Simulation summary

LDA predicts that NbNi₂Al₈ in Immm (+4.5% biaxial strain in the (100) plane, other dimensions held) (remark: doubtful: the average over energy may be far from the value at the Fermi level itself, and can even change the other way) has a DOS within ~0.4 eV of EF of 0.337 states/eV per atom.
HSE06 predicts that Pd₄In₃Sn₃ in P2/c has a DOS within ~0.4 eV of EF of 0.297 states/eV per atom.
r2SCAN gives PuPd2Si2 in I4/mmm (+2.4% biaxial strain in the (110) plane) a DOS within ~0.4 eV of EF of 0.907 states/eV per atom and a maximum site-projected spin moment of 5.044 Bohr magnetons.
HSE06 predicts that BaLuP₂O₈ in P3̄m1 has a DOS within ~0.4 eV of EF of 0.663 states/eV per atom.
vdW-DF3-opt2 predicts that Ca₃Ag₂Sn₂As₄ in P3̄m1 has a DOS within ~0.4 eV of EF of 0.151 states/eV per atom.
r2SCAN predicts that Y₂Pt₄PbGa in P312 has a DOS within ~0.4 eV of EF of 0.462 states/eV per atom and a total energy with respect to the P3̄m1-ordered phase of -18.05 meV per atom.
BEEF-vdW gives La₃Rh₄Sn₄ in Immm a DOS within ~0.4 eV of EF of 0.704 states/eV per atom.
LDA gives PbSi₆C₃Ge₄ in Cm a DOS within ~0.4 eV of EF of 0.188 states/eV per atom.
GFN1-xTB (tight binding) gives gamma-trititanium pentoxide (-3.6% uniaxial strain along [100]) a DOS within ~0.4 eV of EF of 1.370 states/eV per atom, a strain energy per atom of 6.381 meV per atom and a uniaxial stress (tension positive) of -5.944 GPa.
PBEsol gives Y₆As₂Sb₃Bi in C2/m (-1.5% biaxial strain in the (001) plane, other dimensions held) a DOS within ~0.4 eV of EF of 0.169 states/eV per atom, a strain energy per atom of 6.528 meV per atom and a mean in-plane stress (negative in compression) of -2.586 GPa.
r2SCAN gives CoNiSi2 in Pmn21 (+1.8% shear strain between [010] and [001]) a DOS within ~0.4 eV of EF of 0.383 states/eV per atom, a strain energy per atom of 1.826 meV per atom and a stress in shear of 2.788 GPa.
BEEF-vdW gives Pt5NiSi6 in C2/m a DOS within ~0.4 eV of EF of 0.359 states/eV per atom.
HSE06 predicts that Hf₇Ni₆ in R3̄m (on the lattice of Ti7Ni6) has a DOS within ~0.4 eV of EF of 0.664 states/eV per atom.
LDA gives Mn₃IrRhSe₈ in Cm (at 1 GPa) (remark: not the ground state) a DOS within ~0.4 eV of EF of 0.624 states/eV per atom, a spin polarization near EF of -13.44 % and a maximum site-projected spin moment of 3.833 Bohr magnetons.
PBEsol predicts that Ir3Fe3Pd in Cmcm (at 3 GPa) has a DOS within ~0.4 eV of EF of 1.164 states/eV per atom and a maximum site-projected spin moment of 2.493 Bohr magnetons.
MVS gives BaMn₂PSb in I4mm (spins alternating (001) planes) a DOS within ~0.4 eV of EF of 0.643 states/eV per atom and a maximum site-projected spin moment of 3.319 Bohr magnetons.
PBEsol gives HfPd₉Ga₂ in P4/mmm (on the lattice of HfPd9Sn2) a DOS within ~0.4 eV of EF of 0.654 states/eV per atom, a polycrystalline shear modulus in the Voigt-Reuss-Hill approximation of 51.68 GPa, a Hill Young's modulus EH of 137.9 GPa, a C11 of 186.0 GPa, a C12 of 119.6 GPa and a C13 of 116.8 GPa.
PBEsol predicts that Cr₂Pd₃Pt₃ in Fmmm (spins alternating (100) planes) has a DOS within ~0.4 eV of EF of 1.305 states/eV per atom and a maximum site-projected spin moment of 2.720 Bohr magnetons.
rVV10 predicts that ordered PtSe₁.₇₅Te₀.₂₅ in P3m1 has a DOS within ~0.4 eV of EF of 0.331 states/eV per atom.
r2SCAN+D3(BJ) gives NbWS₂Se₂ in Pm (-0.8% biaxial strain in the (001) plane) a DOS within ~0.4 eV of EF of 0.353 states/eV per atom, a strain energy per atom of 2.166 meV per atom and a mean in-plane stress (negative in compression) of -2.016 GPa.
WC gives AuSe in C2/c a DOS within ~0.4 eV of EF of 0.278 states/eV per atom.
HSE06 gives Hf₂ZrScNb₄ in Cm a DOS within ~0.4 eV of EF of 1.035 states/eV per atom.
rev-vdW-DF2 gives In₄Al₂N₅As in P3m1 a DOS within ~0.4 eV of EF of 0.199 states/eV per atom.
HSE06 gives Mn₂FePtNi₈ in Cm (-1.6% biaxial strain in the (100) plane) a DOS within ~0.4 eV of EF of 0.191 states/eV per atom, a spin polarization near EF of 13.60 % and a maximum site-projected spin moment of 3.879 Bohr magnetons.